Computed values

* wurtzite AlN in P63mc, B_Al–Va_N pair, +2 charge state, S = 1/2, symmetry close to Cs: r2SCAN on HSE06 geometries total aluminum spin population 0.68 electrons, total boron spin population 0.03 electrons, total nitrogen spin population 0.29 electrons
* theta-Al2O3, Mg_Al–Mg_Al pair, q = +1, S = 3/2, 4-fold and 6-fold coordinated Al sites with mean O–Al distances of 1.77 and 1.93 Å, approximate C1 symmetry: PBEsol on HSE06 geometries total aluminum spin population -0.03 electrons, total magnesium spin population -0.01 electrons, total oxygen spin population 3.04 electrons